Compound; Case; Functional; Remark; Energy of mixing from In4Te2SeS and Ga4Te2SeS as such sheets [meV/atom]
InGa₃Te₂SeS; atomically thin sheet; PBEsol; doubtful: it includes the strain energy of another functional's geometry; 16.04